Calculated properties

clean TiN(100), Br atom (bonded to Ti of the surface; one of 2 alike) of reacted Br2 (split into 2 × Br (on Ti)), at a coverage of 0.86/nm² | PBEsol ΔSCF on r2SCAN+rVV10 geometries (remark: not checked against measurements; other products may be lower) | core-level Br 3d5/2 binding-energy shift (relative to Br bonded to Br in gaseous Br2, after adding the adsorbate-free surface's work function): -6.23 eV